Computed values

trigonal ZrMo2O8 (P-3m1), +2% [11-20] uniaxial strain, lateral dimensions fixed by rev-vdW-DF2 (remark: doubtful) → hole effective mass (harmonic mean over directions) 3.240 m_e
trigonal Hf2Ni4ZnGa (P-31m) by PET-OMat-S (machine-learned potential) → E_form -0.5 eV atom⁻¹
Ca2In3MnS8 (R-3m) by DFT (PBEsol) → net spin moment 0.3 μ_B/atom
rhombohedral Pb4N2HBr (R-3m) by LAK → density of electronic states g(E) within roughly 0.2 eV on either side of the Fermi level 0.101 states/eV per atom
tetragonal CuO2 (I4_1/amd) by r2SCAN+D3(BJ) → density 5.052 g/cm³, average nearest-neighbor distance 1.846 Å, a-axis lattice constant 3.741 Å, c lattice constant 8.978 Å, closest interatomic contact involving copper 1.846 Å
Hg2SiTe4 (I-42m) by r2SCAN meta-GGA (remark: doubtful) → hole effective mass (harmonic mean over directions) 0.210 m_e
cubic Ta3NbFe4Co4Ga4 (P-43m), +3% (111) biaxial strain by DFT (PBEsol) (remark: doubtful) → E_strain 28.50 meV atom⁻¹
MnCu3 (Pm-3m) by WC (remark: not the ground state) → E_form 0.2 eV atom⁻¹